{"compound": "Pb₃S₄", "space_group": "Pbam, orthorhombic", "method": "LDA", "remark": "doubtful: it includes the strain energy of another functional's geometry", "heat of formation [eV atom⁻¹]": -0.39}
{"compound": "AlSe", "space_group": "P63/mmc", "method": "rev-vdW-DF2", "heat of formation [eV atom⁻¹]": -0.45}
{"compound": "Pt8Cu", "space_group": "I4/mmm", "method": "vdW-DF3-opt1", "heat of formation [eV atom⁻¹]": -0.04}
{"compound": "AgCuScY", "space_group": "F4̄3m, cubic", "method": "HSE06", "remark": "doubtful: it includes the strain energy of another functional's geometry", "heat of formation [eV atom⁻¹]": -0.25}
{"compound": "ordered Sn₀.₂₅Si₀.₇₅", "space_group": "R3m, rhombohedral", "method": "PET-OMat-S (machine-learned potential)", "heat of formation [eV atom⁻¹]": 0.14}
{"compound": "β-IrTi", "space_group": "Pm3̄m, cubic", "method": "MACE-MPA-0 (machine-learned potential)", "heat of formation [eV atom⁻¹]": -0.78}
{"compound": "Ta₂HfGe₂Si₄", "space_group": "C222, orthorhombic", "method": "OFR2", "heat of formation [eV atom⁻¹]": -0.40}
{"compound": "TiSHI", "space_group": "R3m", "method": "rVV10", "heat of formation [eV atom⁻¹]": -0.89}
{"compound": "Pt₃SnZrSe₁₀", "space_group": "P3m1, trigonal", "method": "optB88-vdW", "heat of formation [eV atom⁻¹]": -0.56}
{"compound": "ordered HgS₀.₅Se₀.₅", "space_group": "P6₃mc, hexagonal", "method": "PET-OMAD-S (machine-learned potential)", "heat of formation [eV atom⁻¹]": -0.19}
{"compound": "CaBaPBr", "space_group": "R3m, rhombohedral", "method": "AM05", "heat of formation [eV atom⁻¹]": -1.70}
{"compound": "Ga₂BP₃", "space_group": "Imm2, orthorhombic", "method": "r2SCAN", "heat of formation [eV atom⁻¹]": -0.37}